First-principles data

## Sn:HfO2 in the non-polar Pbcn phase, 6.25% Sn on cation sites, -2% biaxial strain relative to the polar phase's (001) plane, lowest-energy orientation for this phase, one Hf30Sn2O64 SQS cell
r2SCAN+rVV10 results
Sn effective coordination number: 5.9
average bond distance of Sn to its bonded neighbors: 2.060 Å
Hf effective coordination number: 5.8
average bond distance of Hf to its bonded neighbors: 2.076 Å
O effective coordination number: 2.9
average bond distance of O to its bonded neighbors: 2.075 Å

## polar orthorhombic (Pca21) ZrO2 with Sn on 6.25% of the cation sites, clamped to the polar phase's (001) plane at -2% biaxial strain, in its own lowest orientation, one quasi-random Zr30Sn2O64 cell
r2SCAN+rVV10 results
Sn effective coordination number: 6.3
average bond distance of Sn to its bonded neighbors: 2.108 Å
Zr effective coordination number: 6.7
average bond distance of Zr to its bonded neighbors: 2.145 Å
O effective coordination number: 3.4
average bond distance of O to its bonded neighbors: 2.141 Å